When HgZn$_{6}$Se$_{7}$ in R3m is calculated with DFT (PBEsol), the m$_{e}$* is 0.06 mₑ. We ran rVV10 on C$_{3}$H$_{5}$N$_{9}$ in P$\bar{1}$ (under biaxial strain of +2% in the (001) plane, other dimensions fixed) (remark: doubtful) and found that its orientationally averaged effective hole mass (harmonic average) is 5.607 mₑ. We ran DFT-LDA on Li2SrGeSe4 in I-42m (at 0.5 GPa) and found that its m$_{e}$* is 0.34 mₑ. When C3H3BrN2O3 in P21/m (+0.5% biaxial strain in the (001) plane) is calculated with HISS (remark: doubtful), the orientationally averaged effective hole mass (harmonic average) is 2.632 mₑ.